Simulation summary

## hexagonal Zr5AlSn3 (space group P63/mcm)
r²SCAN results
unscreened plasma energy of the conduction electrons: 2.77 eV
smallest eigenvalue of the unscreened plasma frequency tensor: 1.94 eV
energy of the lowest-lying plasmon: 16.75 eV
αs (opaque sample): 48 %
T_vis of a 10 nm film: 25 %
energy width ΔE of the hyperbolic window: 0.00 eV

## SrAg3In3 (space group Pmmn)
r²SCAN results
unscreened plasma energy of the conduction electrons: 4.62 eV
smallest eigenvalue of the unscreened plasma frequency tensor: 3.99 eV
energy of the lowest-lying plasmon: 10.10 eV
plasmonic quality factor −ε1/ε2 at 633 nm: 0.91
αs (opaque sample): 28 %
T_vis of a 10 nm film: 27 %

## cubic Mg4PdAg (space group F-43m)
r²SCAN results
unscreened plasma energy of the conduction electrons: 4.85 eV
energy of the lowest-lying plasmon: 8.92 eV
plasmonic quality factor −ε1/ε2 at 633 nm: 1.2
αs (opaque sample): 22 %
T_vis of a 10 nm film: 25 %
mean imaginary dielectric constant ε₂ due to interband transitions at wavelengths of 800 to 2500 nm: 42

## tetragonal Sc2TiAlN (space group P4/mmm)
r²SCAN results
unscreened plasma energy of the conduction electrons: 3.08 eV
smallest eigenvalue of the unscreened plasma frequency tensor: 2.97 eV
energy of the lowest-lying plasmon: 14.51 eV
αs (opaque sample): 52 %
T_vis of a 10 nm film: 20 %
energy width ΔE of the hyperbolic window: 0.00 eV